{"formula": "Ga₅Al₃N₇Sb", "sg": "P3m1", "xc": "HSE06", "remark": "doubtful: it includes the strain energy of another functional's geometry", "heat of formation [eV atom⁻¹]": -0.71}
{"formula": "Pb₇SnTe₈", "sg": "Fm-3m", "xc": "LDA", "remark": "doubtful: it includes the strain energy of another functional's geometry", "heat of formation [eV atom⁻¹]": -0.33}
{"formula": "lithium metagermanate (Li₂GeO₃)", "sg": "Cc", "xc": "LDA", "remark": "doubtful: it includes the strain energy of another functional's geometry", "heat of formation [eV atom⁻¹]": -2.23}
{"formula": "Ga₂BN₂Sb", "sg": "Cm", "xc": "HSE06", "heat of formation [eV atom⁻¹]": -0.18}
{"formula": "RbYSe₂", "sg": "R3m", "xc": "r2SCAN", "heat of formation [eV atom⁻¹]": -2.03}
{"formula": "ordered Ba₂Al₀.₅Ga₁.₅O₅", "sg": "Fmm2", "xc": "LDA", "remark": "doubtful: it includes the strain energy of another functional's geometry", "heat of formation [eV atom⁻¹]": -2.61}
{"formula": "RbZn₂BO₃Cl₂", "sg": "R32", "xc": "r2SCAN", "heat of formation [eV atom⁻¹]": -2.04}
{"formula": "Ba3La4S9", "sg": "R3", "xc": "AM05", "remark": "doubtful: it includes the strain energy of another functional's geometry", "heat of formation [eV atom⁻¹]": -2.18}
{"formula": "In₇PAs₆", "sg": "R3m", "xc": "PET-OMat-S (machine-learned potential)", "heat of formation [eV atom⁻¹]": -0.23}
{"formula": "Ba₂PbSrO₄", "sg": "Cmmm", "xc": "MS0", "heat of formation [eV atom⁻¹]": -2.32}
{"formula": "VRh₃Ga₂", "sg": "P4/mmm", "xc": "MS2", "remark": "doubtful: it includes the strain energy of another functional's geometry", "heat of formation [eV atom⁻¹]": -0.64}
{"formula": "SnGe₄Si", "sg": "P3m1", "xc": "HSE06", "remark": "doubtful: it includes the strain energy of another functional's geometry", "heat of formation [eV atom⁻¹]": 0.07}
{"formula": "Ta₅Nb", "sg": "P4/mmm", "xc": "MS-PBEl", "heat of formation [eV atom⁻¹]": 0.00}
{"formula": "YPd₄Ag", "sg": "F-43m", "xc": "PET-OMat-S (machine-learned potential)", "heat of formation [eV atom⁻¹]": -0.56}
{"formula": "YNi₄Sn", "sg": "Cmmm", "xc": "RPA@r2SCAN", "remark": "doubtful: it includes the strain energy of another functional's geometry", "heat of formation [eV atom⁻¹]": -0.39}
{"formula": "Y4LiZn", "sg": "P4/mmm", "xc": "HSE06", "heat of formation [eV atom⁻¹]": -0.09}
{"formula": "LuSbS₄", "sg": "C2/c", "xc": "BEEF-vdW", "remark": "doubtful: it includes the strain energy of another functional's geometry", "heat of formation [eV atom⁻¹]": -0.82}
{"formula": "Cu₂HgPbS₂Te₂", "sg": "Fmm2", "xc": "HSE06", "heat of formation [eV atom⁻¹]": -0.21}
{"formula": "Ag2HgSiSe3Te", "sg": "Cm", "xc": "LDA", "heat of formation [eV atom⁻¹]": -0.16}
{"formula": "Mg6ZrS8", "sg": "Fm-3m", "xc": "HSE06", "remark": "doubtful: it includes the strain energy of another functional's geometry", "heat of formation [eV atom⁻¹]": -1.58}
{"formula": "Lu₃C₂", "sg": "P-3m1", "xc": "r2SCAN", "heat of formation [eV atom⁻¹]": -0.56}
{"formula": "Sr3SbBr3", "sg": "Pm-3m", "xc": "WC", "heat of formation [eV atom⁻¹]": -1.87}
{"formula": "ordered WNbS₂Te₀.₅Se₁.₅", "sg": "Pm", "xc": "rVV10", "heat of formation [eV atom⁻¹]": -0.74}
{"formula": "Al₄P₃N", "sg": "Pm-3m", "xc": "PBEsol", "heat of formation [eV atom⁻¹]": -0.24}